Simulation summary

Compound	Symmetry	System	Method	Remark	Result
orthorhombic YLuCu2In4	Amm2	-	r2SCAN	-	average DOS within approximately ±0.2 eV of the Fermi level 0.379 states/eV per atom
C12H12N2Te2	P-1	-	rVV10	-	direction-averaged hole mass mh (harmonic mean) 1.100 m0
NiAs-type ScTe	P63/mmc	-	MS1	doubtful	mean carrier speed at the Fermi energy 3.275 10⁵ m/s
orthorhombic FeAu2In	Pmmm	+3% [100] uniaxial strain	vdW-DF-C09	-	average DOS within approximately ±0.4 eV of the Fermi level 0.764 states/eV per atom; highest spin moment of any atom 2.631 μB